DFT results

Calculations on the band of the scissor of CH2 bonded to C and N (mixed with the antisymmetric deformation of CH3 bonded to C; one mode per cell) at the reacting site after the step O-H* + SiMe3(NEt2) → O-SiMe2(NEt2)* + CH4 on amorphous SiO2 surface carrying 4.1 × 10¹⁴ OH/cm² (lateral cell size 1.5 nm²) with DFT (PBEsol) (remark: such values missed their lab check in r2SCAN+rVV10; one small patch, and a learned potential made the glass; the product may have lower forms) yield a vibrational frequency in the harmonic approximation of 1415 cm⁻¹. Calculations on the gas-phase protolysis Ti(CH3)Cl3 + HCOOH → Ti(HCOO)Cl3 + CH4 with transition-state theory with Eckart tunneling on r²SCAN-D4//ωB97X-D3(BJ) (remark: the same calculation in ωB97M-V missed its lab check on rates) yield a log₁₀[k_∞(100 °C)/(cm³ molec⁻¹ s⁻¹)] of -16.0, a log₁₀[k_∞(200 °C)/(cm³ molec⁻¹ s⁻¹)] of -15.9, a log₁₀[k_∞(300 °C)/(cm³ molec⁻¹ s⁻¹)] of -15.7 and a log₁₀[k_∞(400 °C)/(cm³ molec⁻¹ s⁻¹)] of -15.6. With DFT (r2SCAN), we obtain for Sb on Ga's site in zinc-blende GaSb (F-43m) (net spin 0 μB at charge +2 and 1 μB at charge +1) (remark: such barriers missed their lab check, and real ones can be far lower) a Marcus barrier height for electron trapping at the defect with charge +2 of 0.14 eV, a classical thermal barrier for hole capture from the 1D configuration-coordinate model, starting charge state +1 of 0.01 eV and a Marcus barrier height for hole trapping at the defect with charge +1 of 0.01 eV. With harmonic transition-state theory on optB88-vdW//rev-vdW-DF2, we obtain for the reaction Si2H6* → 2 SiH3* on Ir(111) precovered with 2.5 Me-amd per nm² (1.61 nm² cell, Me-amd: N,N'-dimethylacetamidinate) (remark: the same calculation in rev-vdW-DF2 missed its lab check on clean surfaces' barriers; the path may rise further; any barrier to entering the layer is left out; only an estimate, as no saddle converged) a log10(s_r) at 300 °C, with s_r the reactive sticking coefficient without blocking by the layer of -4.7. Calculations on a C atom (bonded to 2 H, C and S) of intact adsorbed EtSH on bare β-Si3N4(10-10) (coverage 0.76 per nm²) with HSE06 ΔSCF on r²SCAN+rVV10 geometries (remark: its lab check passed, but had no case like this; less sure, as electrons probably drifted into a level that the hole pulls down) yield a binding energy E_b of the carbon 1s level with respect to the vacuum level of the surface without adsorbates (calibrated to one measured line) of 292.26 eV. Calculations on NO adsorbed on the TiSi2 (131) facet terminated by silicon and titanium (C54 structure, a axis shortest, c axis longest) with detailed balance with unit sticking on optB88-vdW//rev-vdW-DF2 (remark: the same calculation in rev-vdW-DF2 missed its lab check on binding energies) yield a log10 of the desorption rate constant in s⁻¹ at 200 °C of -22.5, a log10 of the desorption rate constant in s⁻¹ at 300 °C of -15.6 and a log10 of the desorption rate constant in s⁻¹ at 400 °C of -10.7. Calculations on the reaction Ga(NH3)* + NH3(g) → Ga(NH3)2* at a top Ga atom (originally bonded to 5 F) on amorphous-phase GaF3 (lateral cell area of 1.39 nm²) with r²SCAN+rVV10 (remark: not checked against measurements; one site of one small amorphous model) yield a ΔE of ligand uptake of -1.91 eV. Calculations on one impact of a neutral 25 eV Ar atom on Si(111), with one CH3 on each top Si atom (incident along the normal, on a line that passes 1.03 Å from H 2.3 Å above the top and 1.30 Å from H 2.3 Å above the top, slab at 0 K, depths below the host's highest atom, negative above it) with r²SCAN molecular dynamics (remark: one trajectory, not a mean) yield a distance of the incident particle from the nearest target atom 41 fs into the simulation of 2.49 angstrom, a distance of the incident particle from the nearest target atom 49.2 fs into the simulation of 2.45 angstrom, a distance of the incident particle from the nearest target atom 84.9 fs into the simulation of 2.42 angstrom, a distance of the incident particle from the nearest target atom 110.8 fs into the simulation of 1.97 angstrom, a distance of the incident particle from the nearest target atom 135.3 fs into the simulation of 2.38 angstrom and a distance of the incident particle from the nearest target atom 294.5 fs into the simulation of 2.35 angstrom. Calculations on the reaction La* + 3 Cl* + HNMe2(g) → La vacancy + LaCl2(NMe2)(g) + HCl(g) at a top La atom (originally bonded to 8 Cl) on LaCl3(10-10) (1.96 nm² cell) with r²SCAN+rVV10 (remark: this method missed its lab check on which materials etch) yield an energy change of the overall reaction per etched atom of 6.19 eV. With r²SCAN + one-dimensional multiphonon theory with HSE06 coupling, we obtain for the (H_i–F_O) defect complex in wurtzite zinc monoxide (spin magnetic moments of 1 and 0 μB in charge states +1 and 0, respectively) (remark: one charge is never the lowest (negative U); the pair isn't bound at some charges; one vibration describes it poorly; such values missed their lab check badly, and real capture can be far faster) a hole capture cross-section σ_p at 300 K via direct multiphonon emission, defect charge q = 0 before capture of 8.4e-16 cm². Calculations on B on Si's site at the perfect screw dislocation in cubic carborundum (SiC) (F-43m, #216) (Burgers vector 1/2⟨110⟩, line along ⟨110⟩, core structure: glide set, reconstructed with a double period, one defect per 12.3 Å of line) with DFT (r2SCAN) (remark: this method missed its lab check in Si) yield an E_b to the dislocation (E_b > 0 attractive), E_F − E_VBM = 0.28 eV of 2.51 eV and an E_b to the dislocation (E_b > 0 attractive), E_F − E_VBM = 1.72 eV of 0.64 eV. With rev-vdW-DF2, we obtain for an ordered monolayer of the thiol C6H5F9S (R-SH → RS* + H*, R = 1H,1H,2H,2H-perfluorohexyl, H* on a surface anion) on bare rutile TiO2(110) (2.09 molecules per square nanometre, with 2 in the computational cell) (remark: this kind of calculation missed its lab check; sensitive to the slab's thickness) a monolayer height, measured from the uncoated surface's highest atom to the molecules' highest atom with H omitted of 6.3 angstrom. Calculations on near-interface oxygen vacancy in a-ZrO2/a-Al2O3 (distance to interface 1 = 0.1 Å, in a-Al2O3, neighbors 2 × Al, 1 × Zr, E_F − E_VBM(a-ZrO2) = 0, μ from the O2 molecule) with DFT (r2SCAN) (remark: one site in one model; includes a wider rearrangement of the stack; not converged with the cell's size; a lower structure may be missing; not checked against measurements) yield a formation energy for a defect charge of +2 of 0.06 eV. With HISS, we obtain for interstitial O near the interface of Al2O3 on Ge(001) (0.1 Å into the amorphous Al2O3 from interface 2, the lower (001) face of Ge against Al2O3, bonded to 1 Al + 2 Ge at charge 0, bonded to 2 Ge at charge -2) (remark: one site in one model; includes a wider rearrangement of the stack; its rebonding leaves an atom further out short of a bond; the defect moves or rebonds away from this site; not converged with the cell's size; the same calculation in HSE06 missed its lab check) an effective correlation energy U (negative for negative-U behavior), charge state -1 of -1.70 eV. With LAK on r²SCAN geometries, we obtain for a Zn atom (bonded to 4 O; 3.73 Å from the defect) at an O vacancy with one H 2.2 Å away (charge -1; as H on metal; the missing O was bonded to 2 Ga and 2 Zn; the metals nearest to the vacant site are Ga at 1.4 Å, Ga at 1.6 Å, Zn at 2.1 Å, Zn at 2.6 Å and Zn at 2.7 Å) in amorphous Ga-Zn oxide (Ga:Zn = 1:1) (remark: such values missed their lab check; a learned potential made the glass; metals trap two of the electrons) a ⁶⁷Zn NQCC (C_Q) of -23.3 MHz. Calculations on an O atom (bonded to 1 In and 2 Ga; to 2 In and 2 Ga without the defect; 2.82 Å from the defect) at an O vacancy holding two H (charge +2; as one H on metal and a hydroxyl; the missing O was bonded to 1 In and 2 Ga; nearest metals Ga at 1.8 Å, In at 2.2 Å, Ga at 2.5 Å, Ga at 3.4 Å and Ga at 3.8 Å) in amorphous 2:3:1 indium-gallium-zinc oxide with HSE06 on r²SCAN geometries (remark: such values missed their lab check; a learned potential made the glass; the sign means little, as η is near 1) yield an oxygen-17 quadrupolar coupling C_Q of 5.35 MHz. With r²SCAN on HSE06 geometries, we obtain for the (Y_Zr–Ta_Hf) defect complex in ordered Hf0.5Zr0.5O2 (Pc, #7) (polar orthorhombic phase, Hf and Zr in alternate (001) planes, charge +1, spin 1/2, about C1 symmetry, nucleus: Zr with 7 O at 1.98 to 2.32 Å, 3.1 Å from the atom with the most spin) (remark: a lower, rearranged state exists; the isotropic part is numerically unsure by about 3 MHz; the isotropic part lacks core polarization; in a test radical the isotropic part was over 25% off the all-electron value) an isotropic hyperfine parameter a for zirconium-91 of 2.59 MHz. With rev-vdW-DF2, we obtain for the band of the O-H stretch of hydrogen-bonded OH bonded to two Hf (one mode per cell) at the reacting site before the step O-H* + AlEt3 → O-AlEt2* + C2H6 on hydroxylated (-111) surface of monoclinic HfO2 with 2.3 terminal OH/nm² and 2.3 bridging OH/nm² (lateral cell size 1.3 nm²) an average length of the bonds undergoing the stretching vibration of 1.012 angstrom. Calculations on the aqueous cleavage of the Si-N bond of Si(NH2)3-NH2 (a cluster model of silicon nitride) by F⁻ (4 further explicit waters, etchant at 1 mol/L, associative path) with ωB97M-V/SMD//B3LYP-D4 (remark: this method missed its lab check) yield a Gibbs free energy of the reactant complex relative to the separated reactants at 25 °C of 22.4 kJ mol⁻¹, a ΔG‡(TS1) vs. separated reactants (Si–F formation, 25 °C) of 52.9 kJ mol⁻¹, a free energy of intermediate 1 (adduct) at 25 °C with respect to the separated reactants of 44.8 kJ mol⁻¹, a TS2 free energy referenced to the free reactants (H-transfer step, T = 25 °C) of 48.7 kJ mol⁻¹, a G(INT2, adduct) − G(separated reactants) at 25 °C of 28.8 kJ mol⁻¹ and a Gibbs energy of the third reaction intermediate (adduct) minus the summed Gibbs energies of the individual reactants at 25 °C of 29.4 kJ mol⁻¹. Calculations on the recoil ejection of Al from the surface of bare AlN(10-10) surface (kick 50° from the outward normal at a random open azimuth to the Al atom with 3 Al-N bonds to the surface, 0.21 Å below the highest atom, 0.93 nm² cell at 0 K, single trajectory after a 22.91 eV recoil) with r²SCAN molecular dynamics yield an Al restoring force (t = 6.52 fs) of 1.46 eV/Å, an Al restoring force (t = 12.84 fs) of 1.79 eV/Å, an Al restoring force (t = 19.57 fs) of 2.67 eV/Å, an Al restoring force (t = 27.65 fs) of 2.70 eV/Å, an Al restoring force (t = 36.16 fs) of 2.42 eV/Å and an Al restoring force (t = 46.05 fs) of 2.64 eV/Å. Calculations on the (F_i–Ge_Zr) defect complex in monoclinic zirconium(IV) oxide (P2_1/c, #14) (charge 0, spin 1/2, about C1 symmetry, nucleus: O with 3 Zr at 2.06 to 2.14 Å, 2.49 Å from the atom with the most spin) with r²SCAN on HSE06 geometries (remark: a lower, rearranged state exists) yield an oxygen-17 quadrupole coupling constant (QCC) of -0.91 MHz and a spin density integrated over the atom's Voronoi cell of 0.043 electrons. With DFT (r2SCAN), we obtain for La_i in amorphous Y2Si2O7 (net charge +2, Fermi energy at midgap, cell average over ground-state sites) (remark: not checked against measurements; a learned potential made the glass; charge or spin leaves the guest in some cells) a dissolution energy relative to bulk La of -2.66 eV and an E_sol (ref. free La atom) of -6.59 eV. With DFT (PBEsol), we obtain for the band of the Zn-C stretch of CH2 bonded to C and Zn (one mode per cell) at the reacting site after the step ZnEt2 → ZnEt* + Et* on bare (0001)-oriented Ru (lateral cell size 1.0 nm²) (remark: such values missed their lab check in r2SCAN+rVV10; the product may have lower forms) a vibrational frequency in the harmonic approximation of 503 cm⁻¹. Calculations on an O atom (bonded to 1 In and 3 Ga; 3.44 Å from the defect) at an O vacancy (charge 0; the missing O was bonded to 1 In and 2 Ga; nearest metals Ga at 1.6 Å, In at 1.7 Å, Ga at 1.9 Å, Ga at 3.0 Å and Ga at 3.4 Å) in amorphous oxide of In and Ga in the atomic ratio 1:2 with DFT (r2SCAN) (remark: such values missed their lab check; a learned potential made the glass) yield an oxygen-17 quadrupolar coupling C_Q of 2.07 MHz and an asymmetry η_Q of the quadrupole coupling tensor of 0.24. With rev-vdW-DF2, we obtain for the Ti(CH2)Cl3–H bond-breaking step Ti(CH3)Cl3* → Ti(CH2)Cl3* + H* on Al-terminated Al3Ti(110) with 5.7 C2H5 nm⁻² preadsorbed (simulation cell of 1.4 nm² in the surface plane) (remark: this method missed its lab check on clean surfaces' barriers; the layer rearranges into a higher form than its reference, and a lower one may exist; a lower path may have been missed) a TS energy vs. gas-phase reactant of 1.69 eV. Calculations on the aqueous cleavage of the Si-C bond of Si(OH)3-CH2F (a cluster model of a low-k film, as made or after a plasma) by acid hydrolysis with H3O⁺ (3 further explicit waters, etchant at 1 mol/L, associative path) with LC-ωPBE-D3(BJ)/SMD//B3LYP-D4 (remark: this method missed its lab check; the change with temperature is unreliable; probably too high, as the hydronium must stay beside the bond) yield a log10 of the pseudo-first-order Eyring rate constant per bond in s⁻¹ at 80 °C and 1 mol/L etchant of -17.4 and a log10 of the pseudo-first-order Eyring rate constant per bond in s⁻¹ at 160 °C and 1 mol/L etchant of -13.5. With RPBE on rescaled r²SCAN geometries, we obtain for a free-standing 0.47 nm diameter [100] nanowire of tetragonal zirconium trialuminide (Al3Zr) (I4/mmm, #139) (D0₂₃ structure, 4 atoms per repeat unit, composition Al3Zr) (remark: functionals differ widely on its moments) a N(E_F) of 0.925 states/(eV atom). Calculations on Bi on Ga's site in zinc-blende GaAs (F-43m) (charge +2) with DFT (r2SCAN) (remark: such values missed their lab check, which had only other elements; one k-point can split like atoms by about 0.3 eV) yield an initial-state Ga 2p BE shift vs. the perfect crystal (avg. of 11 atoms, 4.1 Å from defect center) of 0.49 eV. Calculations on Si on C's site near the interface of SiO2 on the polar faces of 4H-SiC (model 3) (5.8 Å into the 4H-SiC from interface 2, the C face, (000-1), of 4H-SiC against SiO2, at a site bonded to 4 Si) with hybrid DFT (HSE06) (remark: one site in one model; shallow levels aren't counted) yield a stable charge state at the VBM of 4H-SiC of 1 e and a stable charge q for a Fermi energy at the 4H-SiC conduction-band edge of 0.00 e. Calculations on a bilayer of SnSSe (S-Sn-Se from the bottom) on SnSSe (Se-Sn-S from the bottom) in AcB CaB stacking (site order: bottom to top, uppercase = anion) with HSE06 on r²SCAN+rVV10 geometries (remark: not checked against measurements) yield a calculated band gap of 1.62 eV. With r²SCAN ΔSCF on r²SCAN+rVV10 geometries, we obtain for a C atom (bonded to H, 2 C and Hf; one of 5 alike) of intact adsorbed HfCp(NMe2)3 on bare bixbyite In2O3(111) (coverage 0.56 per nm²) (remark: not checked against measurements; at best metastable, as a reacted form is lower) a C 1s binding energy shift relative to C bonded to H, 2 C and Hf in gas-phase HfCp(NMe2)3 of 0.05 eV, an initial-state part of the C 1s shift (relative to C bonded to H, 2 C and Hf in gaseous HfCp(NMe2)3) of 0.92 eV and a screening (final-state) part of the C 1s binding-energy shift vs. C bonded to H, 2 C and Hf in gas-phase cyclopentadienyltris(dimethylamido)hafnium of -0.87 eV. With r²SCAN + transition-state theory, we obtain for hydrogen interstitial (H_i) in amorphous In-Zn oxide with In:Zn = 1:2 (156-atom cell, configuration 3) (remark: a learned potential made the glass; not checked against measurements) a ratio of proton to deuteron diffusion coefficients at 100 °C of 2.9, a ratio of proton to deuteron diffusion coefficients at 200 °C of 2.3, a ratio of proton to deuteron diffusion coefficients at 300 °C of 2.0 and a ratio of proton to deuteron diffusion coefficients at 400 °C of 1.8.